cubic Cu₄MnZr (F4̄3m) was studied in r²SCAN, where its elastic constant C44 equals 72.10 GPa, its frequency of the highest optical mode at Γ in the computed cell equals 326.1 cm^-1, its maximum spin magnetic moment on a single atom equals 4.168 μ_B, its μ_orb of the most magnetic element equals 0.007 μ_B, its Poisson's ratio νH in the Hill approximation equals 0.294 and its vL (polycrystal) equals 5.321 km/s. monoclinic RuNb₄ (C2/m) was studied in MACE-MPA-0 (machine-learned potential), where its cell volume per atom equals 17 Å³/atom.